* SrPdAs (#194), r²SCAN geometry: HSE06 + Boltzmann transport with a constant relaxation time (remark: the same calculation in r2SCAN missed its lab check on Hall coefficients for a constant mean free path; so anisotropic that a polycrystal's value can lie far from the mean; numerically unsure, as it hardly conducts in one direction) initial slope dρ_H/dB of the ordinary Hall resistivity for B ∥ a at 295 K (negative if electron-like) 2.33 ×10⁻¹⁰ m³/C, normal Hall coefficient at 295 K in a weak magnetic field parallel to c (negative for n-type conduction) 4.20 ×10⁻¹⁰ m³/C, ordinary ⟨RH⟩ (295 K, B → 0, orientation average) 2.95 ×10⁻¹⁰ m³/C
* CaGa₂Al₂ (#139), r²SCAN geometry: PBEsol + Boltzmann transport with a constant relaxation time (remark: the same calculation in r2SCAN missed its lab check on Hall coefficients for a constant mean free path; the mean Hall coefficient's sign depends on the scattering that is assumed; so anisotropic that a polycrystal's value can lie far from the mean) initial slope dρ_H/dB of the ordinary Hall resistivity for B ∥ a at 295 K (negative if electron-like) 2.14 ×10⁻¹⁰ m³/C, normal Hall coefficient at 295 K in a weak magnetic field parallel to c (negative for n-type conduction) -1.43 ×10⁻¹⁰ m³/C, ordinary ⟨RH⟩ (295 K, B → 0, orientation average) 0.949 ×10⁻¹⁰ m³/C
* silver subfluoride (Ag₂F), r²SCAN geometry: HSE06 + Boltzmann transport with a constant relaxation time (remark: the same calculation in r2SCAN missed its lab check on Hall coefficients for a constant mean free path; so anisotropic that a polycrystal's value can lie far from the mean) initial slope dρ_H/dB of the ordinary Hall resistivity for B ∥ a at 295 K (negative if electron-like) -5.31 ×10⁻¹⁰ m³/C, normal Hall coefficient at 295 K in a weak magnetic field parallel to c (negative for n-type conduction) -2.79 ×10⁻¹⁰ m³/C, ordinary ⟨RH⟩ (295 K, B → 0, orientation average) -4.47 ×10⁻¹⁰ m³/C
* YMoC₂ (#62), relaxed using the r2SCAN functional, b the shortest axis and c the longest: PBEsol + Boltzmann transport with a constant mean free path (remark: the same calculation in r2SCAN missed its lab check; the mean Hall coefficient's sign depends on the scattering that is assumed) initial slope dρ_H/dB of the ordinary Hall resistivity for B ∥ a at 295 K (negative if electron-like) 0.973 ×10⁻¹⁰ m³/C, ordinary low-field Hall coefficient RH for B ∥ b at 295 K (negative for electrons) -6.82 ×10⁻¹⁰ m³/C, normal Hall coefficient at 295 K in a weak magnetic field parallel to c (negative for n-type conduction) 5.35 ×10⁻¹⁰ m³/C, ordinary ⟨RH⟩ (295 K, B → 0, orientation average) -0.164 ×10⁻¹⁰ m³/C
* Zr₅GeSb₃ (#193), r²SCAN geometry: HSE06 + Boltzmann transport with a constant mean free path (remark: the same calculation in r2SCAN missed its lab check) initial slope dρ_H/dB of the ordinary Hall resistivity for B ∥ a at 295 K (negative if electron-like) -18.1 ×10⁻¹⁰ m³/C, normal Hall coefficient at 295 K in a weak magnetic field parallel to c (negative for n-type conduction) -4.55 ×10⁻¹⁰ m³/C, ordinary ⟨RH⟩ (295 K, B → 0, orientation average) -13.6 ×10⁻¹⁰ m³/C
* L12 YIn₃: RPBE + Boltzmann transport with electron-phonon scattering (remark: the same calculation in r2SCAN missed its lab check on Hall coefficients for a constant mean free path) ordinary Hall coefficient for ωcτ ≪ 1 at 295 K (RH < 0 for electrons) -3.10 ×10⁻¹⁰ m³/C, phonon-limited μH(295 K) 20 cm²/Vs
* LaAl₂Ge₂ (#164), r²SCAN geometry: LAK + Boltzmann transport with a constant relaxation time (remark: the same calculation in r2SCAN missed its lab check on Hall coefficients for a constant mean free path; so anisotropic that a polycrystal's value can lie far from the mean) initial slope dρ_H/dB of the ordinary Hall resistivity for B ∥ a at 295 K (negative if electron-like) -0.542 ×10⁻¹⁰ m³/C, normal Hall coefficient at 295 K in a weak magnetic field parallel to c (negative for n-type conduction) -1.75 ×10⁻¹⁰ m³/C, ordinary ⟨RH⟩ (295 K, B → 0, orientation average) -0.945 ×10⁻¹⁰ m³/C
* SrAuCd (#62), relaxed using the r2SCAN functional, b the shortest axis and c the longest: r2SCAN + Boltzmann transport with a constant relaxation time (remark: this method missed its lab check on Hall coefficients for a constant mean free path) initial slope dρ_H/dB of the ordinary Hall resistivity for B ∥ a at 295 K (negative if electron-like) 4.79 ×10⁻¹⁰ m³/C, ordinary low-field Hall coefficient RH for B ∥ b at 295 K (negative for electrons) -4.28 ×10⁻¹⁰ m³/C, normal Hall coefficient at 295 K in a weak magnetic field parallel to c (negative for n-type conduction) 0.523 ×10⁻¹⁰ m³/C, ordinary ⟨RH⟩ (295 K, B → 0, orientation average) 0.342 ×10⁻¹⁰ m³/C
* Y₂Ni₁₂As₇ (#174), r²SCAN geometry: HSE06 + Boltzmann transport with a constant relaxation time (remark: the same calculation in r2SCAN missed its lab check on Hall coefficients for a constant mean free path; so anisotropic that a polycrystal's value can lie far from the mean) initial slope dρ_H/dB of the ordinary Hall resistivity for B ∥ a at 295 K (negative if electron-like) 2.82 ×10⁻¹⁰ m³/C, normal Hall coefficient at 295 K in a weak magnetic field parallel to c (negative for n-type conduction) -4.43 ×10⁻¹⁰ m³/C, ordinary ⟨RH⟩ (295 K, B → 0, orientation average) 0.399 ×10⁻¹⁰ m³/C
* Pd5B2 (C2/c), r2SCAN structure, axes b < c < a: HSE06 + Boltzmann transport with a constant relaxation time (remark: the same calculation in r2SCAN missed its lab check on Hall coefficients for a constant mean free path; a component's sign depends on the scattering that is assumed) ordinary ⟨RH⟩ (295 K, B → 0, orientation average) 1.60 ×10⁻¹⁰ m³/C
* AgMo₆Te₆ (#12), r2SCAN-relaxed structure, b < c < a: r2SCAN + spin-orbit coupling + Boltzmann transport with a constant mean free path (remark: the same calculation in r2SCAN missed its lab check; without dispersion, so weakly bound layers or chains may lie too far apart; the mean Hall coefficient's sign depends on the scattering that is assumed; so anisotropic that a polycrystal's value can lie far from the mean) ordinary ⟨RH⟩ (295 K, B → 0, orientation average) 4.71 ×10⁻¹⁰ m³/C
* Nb2AlC MAX phase (P63/mmc), r2SCAN structure: LAK + Boltzmann transport with a constant mean free path (remark: the same calculation in r2SCAN missed its lab check; so anisotropic that a polycrystal's value can lie far from the mean) initial slope dρ_H/dB of the ordinary Hall resistivity for B ∥ a at 295 K (negative if electron-like) -3.69 ×10⁻¹⁰ m³/C, normal Hall coefficient at 295 K in a weak magnetic field parallel to c (negative for n-type conduction) -1.34 ×10⁻¹⁰ m³/C, ordinary ⟨RH⟩ (295 K, B → 0, orientation average) -2.90 ×10⁻¹⁰ m³/C